DFT results

| Compound | Space group | Theory | Result |
|---|---|---|---|
| C12H24N2O2 | P2_1/c, monoclinic | r2SCAN+rVV10 | formation energy from the elements -0.24 eV/atom |
| La2IrZnIn | P21/m | r2SCAN | principal EFG component V_zz at the Zn site -4.41 ×10²¹ V/m²; electric field gradient asymmetry η at the zinc nucleus 0.89; absolute value of the nuclear quadrupole coupling constant of zinc 13.0 MHz; highest Zn NQR frequency 3.50 MHz; principal EFG component V_zz at the In site 5.74 ×10²¹ V/m²; electric field gradient asymmetry η at the indium nucleus 0.05 |
| H2O6Se2Zn | P2_1/c, monoclinic | HSE06 | theoretical lowest direct bandgap 5.92 eV; theoretical electronic band gap E_g with SOC included 5.89 eV |
| rubidium strontium plutonium oxide (Rb2SrPu2O7) | I4/mmm, tetragonal | r2SCAN shifted to the HSE06 gap | RI (long-wavelength limit) 2.04; ε_inf 4.15; refractive index at 589 nm 2.13; birefringence in the long-wavelength limit 0.070; birefringence at a wavelength of 589 nm 0.059; direct-transition absorption onset at α = 1 × 10⁴ cm⁻¹ 2.56 eV |
| intermetallic Ti2Fe4GaAl | P4/mmm, tetragonal | r2SCAN | principal EFG component V_zz at the Fe site -2.47 ×10²¹ V/m²; electric field gradient asymmetry η at the iron nucleus 0.92; principal EFG component V_zz at the Ga site 0.37 ×10²¹ V/m²; electric field gradient asymmetry η at the gallium nucleus 0.79; absolute value of the nuclear quadrupole coupling constant of gallium 1.54 MHz; highest Ga NQR frequency 0.849 MHz |
| CBBF | R32, rhombohedral | r2SCAN | second-order elastic constant C11 206 GPa; second-order elastic constant C12 58.8 GPa; second-order elastic constant C13 26.7 GPa; second-order elastic constant C33 44.8 GPa; second-order elastic constant C44 21.0 GPa; second-order elastic constant C14 10.4 GPa |
| Br2CCaEuN2 | Cm, monoclinic | r2SCAN | splitting between the top valence band and the next same-spin band 0.00 eV |
| Al7FO16Sr6 | I-42d, tetragonal | r2SCAN | second-order elastic constant C11 183 GPa; second-order elastic constant C12 62.2 GPa; second-order elastic constant C13 67.4 GPa; second-order elastic constant C33 195 GPa; second-order elastic constant C44 46.1 GPa; second-order elastic constant C66 46.2 GPa |